According to PBEsol on HSE06 geometries, a zinc-for-tin substitution adjacent to a nitrogen-for-oxygen substitution in rutile tin dioxide (charge +2, spin 1/2, about C1 symmetry, nucleus: N with 2 O at 1.35 to 1.36 Å and 1 Zn at 2.17 Å, part of the defect and with the most spin) has an a_iso(¹⁴N) of 22.6 MHz, a dipolar hyperfine coupling T of ¹⁴N (A∥ = A_iso + 2T) of 33.5 MHz, a CQ(¹⁴N) of 4.89 MHz and a ∫(ρ↑ − ρ↓) dV over the atom's Voronoi cell of 0.544 electrons.

According to optB86b-vdW on r2SCAN geometries, an yttrium-for-ruthenium substitution in Ru2Al3 (space group I4/mmm, No. 139) (chemical potentials bounded by the elemental phases or spontaneous vacancy formation, competing compounds not considered) (remark: not checked against measurements) has a solution energy of Y under Ru-rich conditions, relative to bulk Y of 2.46 eV and a solution energy of Y under Al-rich conditions, relative to bulk Y of 0.78 eV.

At the GGA-PBEsol level, the band of the rock of SiH2 bonded to two O (mixed with the skeletal bend at SiH2 bonded to two O; one mode per cell) at the reacting site after the step O-H* + O-SiH2(NHtBu)* → (O)2SiH2* + tBuNH2 (earlier: SiH2(NHtBu)2 binds at O-H and loses NHtBu as tBuNH2) on amorphous InGaZnO4 surface model (OH coverage = 6.9 nm⁻²) (in-plane cell area of 1.2 nm²) (remark: not checked against measurements; one small patch, and a learned potential made the glass; the product may have lower forms; rough, from few k-points) shows an in-plane infrared intensity Ix + Iy per cell of 130 km/mol.

According to RPBE//r2SCAN+rVV10, the ligand transfer O* + Hacac → O-H* + acac*, which hands acac to a top Sc atom (originally bonded to 5 O) on clean Sc2O3(111), bixbyite (D5_3) structure (surface area of 1.67 nm² per cell) (remark: not checked against measurements) has a pre-reaction adsorption energy, negative for a bound state of 0.09 eV, an energy of reaction, separated reactants to product of -0.44 eV and a reaction energy relative to the separated reactants, surface in its most stable configuration found of -1.10 eV.

At the r2SCAN+rVV10 on rev-vdW-DF2 geometries level, an ordered monolayer of the phosphonic acid C10H6F17O3P (R-PO(OH)2 → RPO3* + H2, R = 1H,1H,2H,2H-perfluorodecyl) on Co(0001) (clean surface) (3.81 molecules per square nanometre, with 2 in the computational cell) (remark: not checked against measurements) shows an average reaction energy per adsorbate (uncoated surface and gas as reference, negative = favourable) of -2.43 eV and a work function of the surface without the monolayer of 5.12 eV.

At the r2SCAN+rVV10//rev-vdW-DF2 level, CCHCHCHC adsorbed on RuAl(110) exposing both Al and Ru atoms (remark: the same calculation in rev-vdW-DF2 missed its lab check; the slab's lower magnetic state isn't used) shows a formation energy w.r.t. CH4(g) + H2(g) of 5.21 eV.

According to ωB97M-V//ωB97X-D3(BJ), the gas-phase insertion TaF5 + SiHCl → Ta(SiHClF)F4 (remark: this method missed its lab check on transition metals' reaction enthalpies) has a heat of reaction ΔH at 298 K of -135.1 kJ mol⁻¹, a Gibbs free energy of reaction at 100 °C and 1 bar of -79.0 kJ mol⁻¹, a Gibbs free energy of reaction at 200 °C and 1 bar of -63.1 kJ mol⁻¹, a Gibbs free energy of reaction at 300 °C and 1 bar of -47.3 kJ mol⁻¹ and a Gibbs free energy of reaction at 400 °C and 1 bar of -31.5 kJ mol⁻¹.

At the r²SCAN level, Au on Al's site at the Sb core of the 30° Shockley partial in AlSb (space group F-43m) (Burgers vector 1/6⟨112⟩, line along ⟨110⟩, glide plane (111), core structure: glide set, with its core atoms paired along the line, one defect per 17.5 Å of line) shows a nearest-neighbor distance of Au at the dislocation core, charge state -1 of 2.70 Å, a Löwdin atomic charge of Au at the dislocation core (defect charge state -1) of 0.53 e, a Hirshfeld μ(Au), core site, charge state -1 of 0.17 μ_B, a distance r from the core center, most stable site, charge state -1 of 2.4 Å and an excess Voronoi volume of its most stable site in the clean dislocation core, for charge state -1 of 6.5 %.

At the rev-vdW-DF2//r2SCAN+rVV10 level, Hf(NMe2)4 adsorbed on hydroxylated monoclinic ZrO2(-111), with 2.3 terminal OH, 2.3 bridging OH and 2.3 H2O per nm² (coverage 0.75 per nm², reacted: HfC8H25N4 (with H from the surface, on O and Zr)) (remark: not checked against measurements; other products may be lower) shows a reactive adsorption energy relative to the gas-phase molecule (negative = exothermic) of -2.74 eV.

At the LC-ωPBE-D3(BJ)/SMD//B3LYP-D4 with no outer waters level, the aqueous conversion of [Hf(C4H3O5)(OH)(H2O)3] (distorted capped octahedral, singlet, ligand bound by 1 alcohol O and 2 carboxyl O) to [Hf(C4H4O5)(OH)2(H2O)2] (pentagonal bipyramidal, singlet, ligand bound by 1 alcohol OH and 2 carboxyl O, protonated at coordinated alcohol O) (balanced by liquid water; ligand, in any protonation state: L-malate) (remark: not checked against measurements) shows a standard Gibbs free energy change at 25 °C of -4.5 kJ mol⁻¹.

At the r2SCAN ΔSCF on r2SCAN+rVV10 geometries level, a Ti atom (in C6H18N3Ti; bonded to 3 N, and to O of the surface) of the adsorbed product of the step O-H* + Ti(NMe2)4 → O-Ti(NMe2)3* + HNMe2 on Si0.5Ge0.5(100) with OH and H coadsorbed at the Si and Ge sites, respectively, of every dimer, on alternate sides of the row (adsorbed at a surface density of 0.82 × 10¹⁴ per cm²) (remark: not checked against measurements; one random arrangement of the alloy; the product may have lower forms; less sure for a transition metal in a compound) shows an initial-state part of the Ti 2p3/2 shift (relative to Ti bonded to 4 N in gaseous Ti(NMe2)4) of 0.65 eV.

According to GGA-PBEsol, tetragonal (P42/nmc) Hf0.5Zr0.5O2 with Na on 6.25% of the cation sites and compensating vacancies on 4.69% of the O sites (stress-free, one quasi-random Hf15Zr15Na2O61 cell) (remark: not checked against measurements; the tetragonal cell is distorted, and is tetragonal only on average) has a smallest of the three pseudocubic lattice parameters of 5.088 Å, an intermediate axis length of the pseudocubic unit cell of 5.094 Å and a largest pseudocubic lattice parameter of 5.108 Å.

According to r²SCAN, an O atom (bonded to 1 In and 2 Ga; 3.22 Å from the defect) at interstitial H (charge -1; as a hydroxyl; nearest metals Ga at 2.4 Å, Ga at 2.6 Å, Ga at 2.6 Å, Zn at 2.7 Å and Zn at 2.8 Å) in amorphous mixed oxide of indium, gallium and zinc in the atomic proportions 1:1:4 (remark: such values missed their lab check; a learned potential made the glass; it may ionize in a larger cell; metals trap two of the electrons, and in HSE06 such forms are almost never as stable as charge +1; includes a lasting rearrangement of the glass) has a ¹⁷O quadrupole coupling constant (C_Q) of 4.74 MHz and an EFG asymmetry parameter η of 0.21.

According to PBEsol on r2SCAN geometries, iridium impurity atoms dissolved in ditantalum nitride (Ta2N) (space group P-31m, No. 162) (chemical potentials bounded by the elemental phases or spontaneous vacancy formation, competing compounds not considered) (remark: the same calculation in r2SCAN missed its lab check) has an equilibrium Ea for Ta-vacancy-assisted diffusion from the ground-state site, Ta-rich of 5.55 eV and an equilibrium activation energy for diffusion by the Ta vacancy mechanism, relative to its most stable site (N-rich limit) of 3.96 eV.

At the r2SCAN+rVV10 level, one H2O molecule on free-standing trigonal-prismatic (1H) monolayer MoS2 with a single-ring pore of three Mo and three S columns (permeation TS) (remark: the gas bonds to the opening on its way, and may stay there; the molecule can also react with the sheet; within the noise) shows an adsorbate harmonic frequency with the sheet frozen (8th highest mode) of 99 cm-1.

At the HSE06 ΔSCF on r2SCAN+rVV10 geometries level, a C atom (bonded to 3 H and N; one of 6 alike) of intact adsorbed HfCp(NMe2)3 on clean (0001) surface of hexagonal La2O3 (adsorbed at a surface density of 0.83 × 10¹⁴ per cm²) (remark: not checked against measurements; a little less sure, as it converged slowly) shows a ΔBE(C 1s) vs. C bonded to 3 H and 1 N in HfCp(NMe2)3(g) of -0.55 eV.